First-principles data

RuBi2 [Pnnm] | r2SCAN+rVV10+SOC (remark: doubtful: so small a gap may close between the k-points) | theoretical band-gap energy: 0.07 eV
ordered Ni3Si3.5Ge0.5 [Pm] | DFT (LDA) | theoretical band-gap energy: 0.00 eV
V2MoAu [P4/mmm] | hybrid DFT (HSE06) | theoretical band-gap energy: 0.00 eV
ordered Rb0.5Li0.5Br(100) surface [Immm], 4.3 Å thick film | HISS | theoretical band-gap energy: 5.97 eV
CaTlSbCl6(11-20) surface [P312], 3.5 Å thick film | HSEsol | theoretical band-gap energy: 3.22 eV
YAl(001) surface [Cmcm], 8.8 Å thick film | hybrid DFT (HSE06) | theoretical band-gap energy: 0.00 eV
Sr2CaI6 [C2/m], 2D sheet, 2 ML | HISS | theoretical band-gap energy: 5.42 eV
TbRh2B2C [I4/mmm] | PBEsol+DMFT (remark: 4f levels left out) | theoretical band-gap energy: 0.00 eV
Sc2Se(100) surface [Pnma], 3.6 Å thick film | DFT (PBEsol) | theoretical band-gap energy: 0.00 eV
MgTi2Nb [P4/mmm], (110) surface, 7.0 Å film | optB88-vdW | theoretical band-gap energy: 0.00 eV
Nb2Ni7 [C2/m], (001) surface, 17.6 Å film | DFT (r2SCAN) | theoretical band-gap energy: 0.00 eV
HfNbInC [P-3m1] | HSE12s | theoretical band-gap energy: 0.00 eV
CaPdAuGa2 [P4/nmm], (100) surface, 6.3 Å film | r2SCAN+rVV10 | theoretical band-gap energy: 0.00 eV
Mg2Ga(0001) surface [P63/mmc], 14.4 Å thick film | hybrid DFT (HSE06) | theoretical band-gap energy: 0.00 eV
RbGeSbBr6(11-20) surface [P312], 3.6 Å thick film | DFT (r2SCAN) | theoretical band-gap energy: 2.48 eV
ordered CdS0.75Te0.25(010) surface [Cm], 4.2 Å thick film | vdW-DF3-opt1 | theoretical band-gap energy: 2.22 eV
MnPtCu2 [I4/mmm], (100) surface, 7.4 Å film | r2SCAN+rVV10 | theoretical band-gap energy: 0.00 eV
MgZr3Rh4 [R-3m], (11-20) surface, 4.6 Å film | hybrid DFT (HSE06) | theoretical band-gap energy: 0.00 eV
CoPS [P21/c], (001) surface, 13.3 Å film | hybrid DFT (HSE06) | theoretical band-gap energy: 1.04 eV; vs measured: bulk CoPS (pyrite-type derivative, tetragonal): band gap 0.4 eV (298 K)
TaPt5(100) surface [Cmmm], 9.8 Å thick film | r2SCAN+SOC | theoretical band-gap energy: 0.00 eV
KHfCl3 [P63/mmc] | DFT (r2SCAN) | theoretical band-gap energy: 0.00 eV
PdNi2Sn4 [R-3m] | hybrid DFT (HSE06) | theoretical band-gap energy: 0.00 eV
CdZn4S2Se3(11-20) surface [R3m], 6.0 Å thick film | DFT (r2SCAN) | theoretical band-gap energy: 2.41 eV
ordered InSe0.5S0.5(110) surface [Pmn21], 11.4 Å thick film | DFT (PBEsol) | theoretical band-gap energy: 0.80 eV